First-principles data

- zinc-blende HfC, (110) surface plane, thickness t = 3.6 Å: LDA (remark: doubtful: it includes the strain energy of another functional's geometry) surface energy γ 2.18 J/m² [experiment: HfC (phase not stated): mean surface energy 1.825 J/m² (1773 K, multiphase equilibrium)]
- Cu (Fm-3m), (111) surface, 22.6 Å film: BLYP (remark: doubtful: it includes the strain energy of another functional's geometry) surface energy γ 0.70 J/m² [experiment: Cu (Fm-3m): mean surface energy 1.72 J/m² (solid at melting point)]
- AlCu (R-3m), (10-10) surface plane, thickness t = 7.1 Å: EAM (force field) surface energy γ 1.36 J/m²
- CoAgAl (P3m1), (11-20) surface plane, thickness t = 4.2 Å: GGA-PBE surface energy γ 1.24 J/m²